First-principles data

K₃Mn₂O₈ [R3̄m] was studied in r2SCAN meta-GGA, where its shear modulus equals 17 GPa and its Young's modulus equals 43 GPa. Within r2SCAN meta-GGA, Fe₂CoAl [Immm] is found to have a calculated band gap of 0.00 eV. NaLi₆Au₅ [Immm] was studied in r2SCAN meta-GGA, where its shear modulus equals 13 GPa and its Young's modulus equals 36 GPa. Within r2SCAN meta-GGA, a Mn₃TeO₆(213̄1) slab [R3̄] is found to have an ionization potential of 4.78 eV. Within r2SCAN+rVV10, Sn₅O₆ [P2₁/c] is found to have a volume of 17.3 Å³ per atom. Li₃Cu₂Zn₄ [P3̄m1] was studied in r2SCAN+rVV10, where its formation energy equals -0.16 eV per atom. Sc6GeS4 [Cmcm] was studied in r2SCAN meta-GGA, where its formation energy equals -1.75 eV per atom. Within DD-r2SCANH with spin-orbit coupling, ordered Mg₀.₄Hg₀.₂Zn₀.₄Se [C2] is found to have a calculated band gap of 2.63 eV. Within r2SCAN meta-GGA, ScZr₁₅Si₁₆ [Cm] is found to have a shear modulus of 96 GPa and a Young's modulus of 236 GPa. GdNi₂Al [P6₃/mmc] was studied in r2SCAN meta-GGA, where its mean energy of a set of vacancies equals 1.80 eV. a Dy₃Sc₂S₇(311̄) slab [C2/m] was studied in r2SCAN meta-GGA, where its work function equals 3.14 eV. Within HSEsol, Ga16WTe8Se31 [Cm] is found to have a calculated band gap of 1.25 eV. Within r2SCAN meta-GGA, LuPt₈ [I4/mmm] is found to have a formation energy of -0.49 eV per atom. Within r2SCAN+rVV10, ordered W₀.₆₂₅Mo₀.₃₇₅ [P4/mmm] is found to have a density of 15.97 g/cm³, an energy above competing phases of 4 meV/atom, a cohesive energy of 7.50 eV/atom and a states at Fermi level of 0.44 per eV per atom. Within r2SCAN meta-GGA, Ni₅SiB [P4/nbm] is found to have a shear modulus of 86 GPa and a Young's modulus of 230 GPa. Within r2SCAN meta-GGA, MnNi₄Al₃ [Im3̄m] is found to have a volume of 11.9 Å³ per atom.